{"compound": "orthorhombic zinc silicon nitride", "space_group": "Pna21", "system": "shear strain of +5.4% between the [001] and [100] directions", "method": "PET-OMAD-S (machine-learned potential)", "energy relative to the unstrained structure [meV per atom]": 8.257, "shear stress [GPa]": 4.804}